{"formula": "Al2Te3 (aluminum telluride)", "sg": "Cc", "xc": "hybrid DFT (HSE06)", "calculated least direct gap [eV]": 2.27, "calculated band gap with spin-orbit coupling [eV]": 1.99, "measured": "Al2Te3 (hexagonal, P63mc): band gap = 2.3 eV; Al2Te3 (phase not stated): band gap = 2.5 eV"}